PBEsol ΔSCF on r²SCAN+rVV10 geometries predicts that a Br atom (bonded to H, and to Ti of the surface) of intact adsorbed HBr on bare TiO2 anatase (101) surface (coverage 0.86 per nm²) (remark: its lab check passed, but had no case like this; at best metastable, as a reacted form is lower) has a Br 3d5/2 BE (vs. E_vac of the adsorbate-free surface, one-point calibration to experiment) of 76.68 eV.